DFT results

compound & system & functional & shortest Ru_ads–Ru_surf distance [Å] & nearest-neighbour C_ads–Ru_surf distance [Å] & nearest-neighbour O_ads–Ru_surf distance [Å] & longest carbon-carbon bond length in the adsorbate [Å] & longest Ru-O bond length in the adsorbate [Å] & longest C-O bond length in the adsorbate [Å] \\
\hline
Ru(CH3C(O)CHC(CH2)O)(acac)2 adsorbed on Ru(10-15) & acac: acetylacetonate & rev-vdW-DF2 & 2.55 & 2.18 & 2.00 & 1.51 & 2.18 & 1.35 \\